When the reaction Mo(MeCp)(CO)2(NO) → O* + C8H7MoNO2* (Mo(MeCp)(CO)2(NO) = dicarbonyl(methylcyclopentadienyl)(nitrosyl)molybdenum) at a full inhibitor layer of bis(dimethylamino)dimethylsilane (bound by SiMe2(NMe2)2 → SiC4H12N* + C2H6N*; 1.1 per nm²), less one molecule per cell, on clean (100) surface of TiN (surface cell area 1.78 nm²) is calculated with r²SCAN+rVV10 (remark: an unconfirmed saddle; its electronic state is in doubt), the transition-state Bader charge of the reacting N atom is -0.82 e and the transition-state Bader charge of the reacting O atom is -0.81 e.

When HBr adsorbed on α-cristobalite SiO$_{2}$(101) with 2.4 × 10¹⁴ OSiMe3 and 2.4 × 10¹⁴ OH per cm² (intact molecule, surface coverage 0.61 nm^-2) is calculated with HSE06-D3//r²SCAN+rVV10 (remark: not checked against measurements; one of several forms of this termination), the adsorption energy (negative if bound) is -0.49 eV.